Computed values

- tetragonal MnTiSb [P4/nmm, #129]: LAK density of states within about 0.2 eV of the Fermi energy 0.413 states/eV per atom
- RaSr2RhO5 [Immm], on the lattice of BaSr2RhO5: GGA-PBEsol (remark: doubtful: the average over energy may be far from the value at the Fermi level itself, and can even change the other way) density of states within about 0.2 eV of the Fermi energy 0.440 states/eV per atom
- mitrofanovite Pt3Te4 [R-3m, #166]: HSE06 hybrid DFT density of states within about 0.2 eV of the Fermi energy 0.261 states/eV per atom
- orthorhombic Ga3P2As [Immm, #71], constrained to the In3P2As lattice: r2SCAN meta-GGA density of states within about 0.2 eV of the Fermi energy 0.617 states/eV per atom